amorphous InGaZnO4 of low density (4.75 g/cm³), In atom (neighbours O at 2.14, 2.14, 2.17, 2.22, 2.24 and 2.32 Å; nearest metal Zn at 3.09 Å; 4.32 Å from the defect) at an O vacancy holding one H (charge 0; as H on metal; the missing O was bonded to 3 In; nearest metals In at 2.3 Å, In at 2.3 Å, In at 3.0 Å, Zn at 3.2 Å and Ga at 3.2 Å) by DFT (r2SCAN) (remark: not checked against measurements; a learned potential made the glass; this method's Ga and In couplings were 30 to 70% too small in two measured radicals; the isotropic part lacks core polarization; this form is never the stable one in HSE06) -> isotropic ¹¹⁵In hyperfine coupling 48.6 MHz, principal ¹¹⁵In hyperfine value (smallest in size) 47.6 MHz, principal ¹¹⁵In hyperfine value (middle in size) 48.1 MHz, principal ¹¹⁵In hyperfine value (largest in size) 50.3 MHz